Sc2CuLiSe4 (I-42m, no. 121) (shear strain of +3.6% between the [100] and [001] directions) was studied in DFT-HSE06, where its computed bandgap equals 2.62 eV.
ZnPtSi (P4/nmm, no. 129) was studied in HSE03+SOC, where its computed bandgap equals 0.00 eV.